First-principles data

reaction Al(CH3)2Cl* → Al(CH3)2* + Cl* on Al-terminated γ-TiAl(110) precovered with 7.3 Br per nm², 1.37 nm² cell
functional: harmonic transition-state theory on optB88-vdW//rev-vdW-DF2
remark: the same calculation in rev-vdW-DF2 missed its lab check on clean surfaces' barriers; the surface itself rearranges; the layer has a lower arrangement that the search missed; may include a further rebuilding of the surface; may be too fast, as any rise to the separated fragments isn't counted
base-10 logarithm of the forward reaction rate constant in s⁻¹ at 200 °C: 6.3
base-10 logarithm of the forward reaction rate constant in s⁻¹ at 300 °C: 7.3
base-10 logarithm of the forward reaction rate constant in s⁻¹ at 400 °C: 8.0